Calculated properties

crystal & case & theory & remark & ²⁷Al quadrupolar coupling constant [MHz] \\
\hline
2H-aluminum nitride & Zr_Al–Y_Al center, charge -1, spin 1, about Cs symmetry, nucleus: Al with 4 N at 1.86 to 1.89 Å, 2.91 Å from the atom with the most spin, mean of 2 alike & DD-PBE0 on HSE06 geometries & sensitive to the k-mesh; the sign means little, as η is near 1 & -3.35 \\